decomposition of adsorbed C2H5 to adsorbed CH3 and adsorbed CH2 on the Rh(111) surface by optB88-vdW//rev-vdW-DF2 (remark: the same calculation in rev-vdW-DF2 missed its lab check) → activation barrier from the adsorbed reactant 1.12 eV
the aqueous cleavage of the Hf-O bond of Hf(OH)3-OY(OH)2(H2O) (a cluster model of doped or mixed HfO2) by acid hydrolysis with H3O⁺, 3 further explicit waters, etchant at 1 mol/L, hydrolysis by ωB97M-V/C-PCM//B3LYP-D4 (remark: this method missed its lab check; the metal has fewer neighbors than in many solids, so may react far more easily than its film; the metal may hold too few waters; ωB97M-V's barriers on metals are below measured ones; forms with a further bridge, which can be much lower, were left out) → Gibbs energy barrier at 25 °C (largest rise from the reactants or any minimum reached first) 34.7 kJ/mol, log10 of the Eyring rate per bond in s⁻¹ (25 °C, 1 mol/L of etchant) 6.7
OH-terminated amorphous HfO2 (6.7 OH nm⁻²), bis(cyclopentadienyl)dimethylhafnium adsorbed on a full inhibitor layer of butanethiol (bound by BuSH + OH* → C4H9S* + H2O; 3.3 per nm²), less one molecule per cell,, supercell area of 1.19 nm² by HSE06-D3(BJ)//r2SCAN+rVV10 (remark: not checked against measurements; one patch of a glass that a learned potential made) → molecular adsorption energy (negative if bound) -0.91 eV
InGaZnO4:Ta (R3m, 25% substitution on the Ga site, [Ta] = 3.1×10²¹ cm⁻³), Ga/Zn layer-ordered crystal, periodic neutral dopants, pristine r2SCAN cell, no SOC by TASK on r2SCAN geometries (remark: the same calculation in HSE06 missed its lab check) → rise of the absorption edge (undoped host with as many electrons in rigid bands) 1.906 eV, optical effective mass (undoped host with as many electrons in rigid bands) 0.655 m_e, unscreened plasma energy (undoped host with as many electrons in rigid bands) 2.54 eV
amorphous oxide of Ga and Zn in the atomic ratio 1:2, O atom (bonded to 1 Ga and 2 Zn at 1.82 to 1.93 Å), defect-free quenched configuration #2 by r2SCAN with semicore states (remark: such values missed their lab check; a learned potential made the glass; the sign means little, as η is near 1) → quadrupole coupling C_Q of ¹⁷O 4.44 MHz
gas-phase dissociation IrCp → Ir + Cp by CCSD(T)//ωB97X-D3(BJ) (remark: not checked against measurements; includes a large, rough spin-orbit shift) → bond dissociation energy at 0 K 3.03 eV
gas-phase abstraction MoH2Cp2 + NH2 → MoHCp2 + NH3 by PW6B95-D3(BJ)//ωB97X-D3(BJ) (remark: the same calculation in ωB97M-V missed its lab check on activation energies) → activation enthalpy at 298 K (from separated reactants, doublet path) -11.6 kJ/mol
bare wurtzite ZnO(10-10), reaction Zn* + 2 Htfac(g) → Zn vacancy holding 2 H + Zn(tfac)2(g) (tfac = trifluoroacetylacetonate) at a top Zn atom (originally bonded to 3 O), 1.34 nm² cell by r2SCAN+rVV10 (remark: this method missed its lab check on which materials etch) → overall reaction energy per atom removed -0.97 eV
reaction H2* → 2 H* on Si-terminated C54-TiSi2(111) by optB88-vdW//rev-vdW-DF2 (remark: the same calculation in rev-vdW-DF2 missed its lab check; DFT didn't follow the whole path) → activation barrier from the adsorbed reactant 0.32 eV, energy of the transition state relative to the gas-phase reactant 0.25 eV
CpH* on RhAl(110) (Al/Rh termination) by rev-vdW-DF2 → shortest bond from adsorbate C to surface Rh 2.25 Å, longest C-C bond length within the adsorbate 1.52 Å
the reaction Ru(C2H5)Cp(CO)2* + O* → Ru(C2H4)Cp(CO)2* + OH* on Ru(0001) precovered with 7.5 O per nm², 1.59 nm² cell by rev-vdW-DF2 → C-H distance in the transition state (breaking bond) 1.38 Å, H-O distance in the transition state (forming bond) 1.27 Å, magnitude of the transition state's imaginary frequency (rigid slab) 1527 cm-1, net Bader charge on the adsorbate in the transition state -0.75 e, zero-point correction to the forward barrier -0.17 eV
MgAl2Si2 [P-3m1, trigonal], at the r2SCAN equilibrium geometry by PBEsol → product ρλ of resistivity and mean free path (constant mean free path, along a) 34.8 ×10⁻¹⁶ Ω m², product ρλ of resistivity and mean free path (constant mean free path, along c) 38.2 ×10⁻¹⁶ Ω m², product ρλ of resistivity and mean free path (constant mean free path, from the conductivity's mean over directions) 35.9 ×10⁻¹⁶ Ω m²
the gas-phase reaction ScCl3(py) → ScCl3 + pyridine, py: pyridine by a collision-limit estimate on r2SCAN-D4//PBE0-D3(BJ) (remark: not checked against measurements) → log10 of an upper bound on the high-pressure rate constant in s⁻¹ (200 °C) -0.8, log10 of an upper bound on the high-pressure rate constant in s⁻¹ (300 °C) 2.4, log10 of an upper bound on the high-pressure rate constant in s⁻¹ (400 °C) 4.6
thermal ALD of RuAl on Al-terminated RuAl(100) from Ru(acac)3, then AlH3(N(CH3)3), doses: 10 Pa for 2 s then 100 Pa for 10 s, with 5 s purges, acac: acetylacetonate by a mean-field microkinetic model on rev-vdW-DF2 (worse than guessing on published processes) (remark: this model missed its lab check; the model has no sink for the precursor's carbon, so any that stays limits growth; some by-products' volatility is assumed; saturation is unsure, as dense layers rebuild the surface; by-products leave only because the model's crowding weakens their binding; growth, off the film's composition, with solid Al2O3 favoured; the co-reactant alone keeps depositing its own metal) → net Al growth per cycle (200 °C) 13 atoms/nm², net Ru growth per cycle (200 °C) 2.3 atoms/nm²
an extra In atom in silicon-rich hydrogenated amorphous silicon nitride (SiN:H) with 13% H, charge +1, mean over cells by r2SCAN+rVV10 on r2SCAN geometries (remark: not checked against measurements; the glass is a bond-switching model; an electronic state is unsure; a lower path may be missing) → barrier to migrate 10 Å from its lowest site 3.31 eV
decomposition of adsorbed CHCC to adsorbed CH and adsorbed C2 on the Ni(111) surface by optB88-vdW//rev-vdW-DF2 (remark: not checked against measurements) → reaction energy (each species adsorbed separately) 0.23 eV
zinc-blende SiGe [F-43m], Rh on Si's site, an ordered alloy, charge +1, atom: Si with 4 Ge at 2.40 to 2.42 Å, 3.9 Å from the defect by r2SCAN ΔSCF (remark: such values missed their lab check; one k-point can split like atoms by about 0.3 eV; the frozen core may make Si's shifts 10 to 20% too large) → core-level Si 2p binding-energy shift (relative to the perfect crystal) 0.18 eV, initial-state part of the Si 2p shift (relative to the perfect crystal) 0.22 eV, final-state (screening) part of the Si 2p shift (relative to the perfect crystal) -0.04 eV
rutile tin dioxide, titanium replacing tin (TiSn), charge +1, spin 1/2, about C2v symmetry, nucleus: Sn with 6 O at 2.06 to 2.09 Å, 4.2 Å from the atom with the most spin, mean of 4 alike by HSE06 (remark: the isotropic part lacks core polarization) → isotropic ¹¹⁹Sn hyperfine coupling a 7.92 MHz, axial ¹¹⁹Sn hyperfine coupling b (A∥ = a + 2b) -0.36 MHz
Hf–O scission reaction between HF and a water-solvated hafnium silicate cluster (HfF3-OSi(OH)3), 1 M etchant, 3 more waters treated explicitly, bond from the metal to the incoming group forms first by r2SCAN-D4/SMD//B3LYP-D4 (remark: this method missed its lab check; the metal has fewer neighbors than in many solids, so may react far more easily than its film; the metal may hold too few waters; ωB97M-V's barriers on metals are below measured ones; forms with a further bridge, which can be much lower, were left out) → Gibbs energy barrier at 25 °C (largest rise from the reactants or any minimum reached first) 41.9 kJ/mol, log10 of the Eyring rate per bond in s⁻¹ (25 °C, 1 mol/L of etchant) 5.5
wurtzite Al0.75Sc0.25N with Ca on 2.08% of the cation sites and Si on 2.08% of the cation sites, stress-free, one quasi-random Al34Sc12SiCaN48 cell by LDA → static permittivity perpendicular to c (at fixed strain) 9.54, static permittivity along c (at fixed strain) 12.65
substitutional Ti on W sites at the (112)[1-10] symmetric tilt grain boundary of C11b-WSi2, 0.82 nm² per solute atom by r²SCAN (remark: not checked against measurements) → Rice-Wang change in the work of separation per solute atom (negative if embrittling) (solute at its most stable site on either fracture surface) 0.21 eV, change in the work of separation per area (solute at its most stable site on either fracture surface) 0.04 J/m², free-surface segregation energy from a substitutional site in bulk WSi2 (negative if bound) (solute at its most stable site on either fracture surface) -0.67 eV
the reaction Ni(Cp)* → Ni* + (Cp)* on Al/Ni-terminated NiAl(110) by RPBE//rev-vdW-DF2 → activation barrier from the adsorbed reactant 2.07 eV
amorphous SiCN:H with a hydrogen content of 39 at.% (simulation cell Si36N22C28H54), reaction Si-CH3 + HCl → Si-Cl + CH4 of one molecule with one Si-CH3 bond, for cleavage of one typical 1.87 Å bond between the attacked Si center with 1 H and 3 C ligands and a leaving C connected to 3 H and 1 Si at 105, 113 and 114 degrees to that bond by transition-state theory on r2SCAN+rVV10 (remark: not checked against measurements; the glass is a bond-switching model; may be several orders of magnitude too high; the highest of 2 saddles; a higher saddle may lie on the way; no tunnelling or back reaction) → log10 of the rate constant in s⁻¹ (once the molecule is beside the bond, 25 °C) -13.6, log10 of the rate per bond in s⁻¹ (in equilibrium with the gas at 1 bar, 25 °C) -13.6
gas-phase reaction ZnCl2(PH3) → ZnCl2 + PH3 by r2SCAN-D4//PBE0-D3(BJ) (remark: not checked against measurements) → bond dissociation enthalpy at 298 K 43.9 kJ/mol